Fe8Mn3Si5 in Pm-3m, V_{Si}× center (site 3 of 3), 32-atom cell
functional: PBEsol+DMFT
maximum PM-phase persistent d-shell moment: 2.552 Bohr magnetons
maximum short-time (τ = 0) d-shell moment: 2.935 Bohr magnetons

VMnInF6 in P312
functional: PBEsol+DMFT
maximum PM-phase persistent d-shell moment: 4.914 Bohr magnetons
maximum short-time (τ = 0) d-shell moment: 4.923 Bohr magnetons

SnIrMnTi in F-43m, (1 1 0)-oriented surface, 6.5 Å film
functional: PBEsol+DMFT
maximum PM-phase persistent d-shell moment: 3.705 Bohr magnetons
maximum short-time (τ = 0) d-shell moment: 3.804 Bohr magnetons

HfV2O6 in C2/m, Sb substituting for V, 1 in 6
functional: PBEsol+DMFT
maximum PM-phase persistent d-shell moment: 1.023 Bohr magnetons
maximum short-time (τ = 0) d-shell moment: 1.623 Bohr magnetons

SnFeNbLi in F-43m, (1 1 0)-oriented surface, 6.5 Å film
functional: PBEsol+DMFT
maximum PM-phase persistent d-shell moment: 1.526 Bohr magnetons
maximum short-time (τ = 0) d-shell moment: 2.172 Bohr magnetons
quasiparticle mass enhancement 1/Z: 2.523

Ni2Pd8Fe in C2/m
functional: PBEsol+DMFT
maximum PM-phase persistent d-shell moment: 3.078 Bohr magnetons
maximum short-time (τ = 0) d-shell moment: 3.175 Bohr magnetons

Al2FeMn in I-4m2, V_{Al}× center (site 1 of 2), 36-atom cell
functional: PBEsol+DMFT
maximum PM-phase persistent d-shell moment: 3.076 Bohr magnetons
maximum short-time (τ = 0) d-shell moment: 3.322 Bohr magnetons

CoIrSc2 in Fm-3m, Co_{Ir}× center, 32-atom cell
functional: PBEsol+DMFT
maximum PM-phase persistent d-shell moment: 0.388 Bohr magnetons
maximum short-time (τ = 0) d-shell moment: 1.473 Bohr magnetons